At the SevenNet-l3i5 (machine-learned potential) level, Pb$_3$Sn in Cm shows an atomic volume of 42.6 Å3/atom. According to LDA, Mg$_4$AsCl$_5$ in P$\bar{6}$2m has a compression modulus of 42 GPa. According to r2SCAN, a neutral niobium self-interstitial in NbTaO$_5$ in P2$_1$/m (28-atom cell) (remark: doubtful: the moment doesn't fit the electron count, so bands are partly filled on this k-mesh) has a theoretical maximum gap around the Fermi energy of 1.673 eV and a theoretical gap between the highest occupied and lowest unoccupied levels of 0.000 eV. According to PBEsol, a neutral lanthanum-site vacancy in Zn$_2$Th$_3$La in Fmm2 (24-atom cell) has a density of electronic states g(E) within roughly 0.4 eV on either side of the Fermi level of 1.220 states/eV per atom. At the PBE level, a neutral phosphorus-site vacancy in wurtzite BP (36-atom cell) (remark: doubtful) shows a total spin moment m$_s$ of the cell of 0.111 Bohr magnetons and a highest spin moment of any atom of 0.019 Bohr magnetons. At the SevenNet-l3i5 (machine-learned potential) level, HfMoCN in P3m1 shows a compression modulus of 292 GPa. According to LDA, a 2D form of ScSbSeTe$_2$ in R3m (3 layers) (remark: doubtful) has an E$_{vac}$ − E$_F$ of 5.92 eV. According to PBE+D3(BJ), nitrogen incorporated on the oxygen sublattice (site 1 of 3) in AlInO$_3$ in R3m (16.7% N) has an a of 3.255 Å, a length of lattice vector c of 18.35 Å, a mean dopant–nearest-neighbour distance of 1.954 Å and a relative variation of the volume per atom of 1.494 %.